{"formula": "IrPb2", "sg": "Fm-3m", "case": "on the lattice of IrSn2", "xc": "DFT (PBEsol)", "N(E) within ~0.2 eV of EF [states/eV per atom]": 0.361, "avg. Fermi velocity vF [10⁵ m/s]": 8.435}